Computed values

According to DFT (PBEsol), InNiFeNb (Imm2, no. 44) has a net magnetization of 0.42 μ_B/atom.

At the r2SCAN+rVV10 level, AlCo₂Fe₂ (R3̄m, no. 166) shows a net magnetization of 1.69 μ_B/atom.

At the TM level, PtMn₂Cr (P4/mmm, no. 123) (remark: doubtful) shows a net magnetization of 0.95 μ_B/atom.

At the HSE12s level, ZnAgCoSc (Imm2, no. 44) shows a net magnetization of 0.34 μ_B/atom.

At the PBEsol+U+SOC level, NiSiO₃ (R3̄, no. 148) (ε = -2.25% along [0001], all other strain components zero) shows a net magnetization of 0.40 μ_B/atom.

According to DFT (PBEsol), V₃TiO₆ (R3, no. 146) has a net magnetization of 0.34 μ_B/atom.

At the hybrid DFT (HSE06) level, GaMn (Cmcm, no. 63) shows a net magnetization of 1.93 μ_B/atom.

At the r2SCAN+rVV10 level, MnCaBrCl₅ (P1, no. 1) shows a net magnetization of 0.38 μ_B/atom.